- Ta2Nb2CN3 (Cm), -3% [100] uniaxial strain: HSE DOS within ~0.2 eV of EF 0.248 states/eV per atom